HSE06 run on In2BiSbO4 (No. 10) (remark: doubtful: it includes the strain energy of another functional's geometry) finished: energy of mixing from InBiO2 and InSbO2 in the R-3m structure = -4.429 meV/atom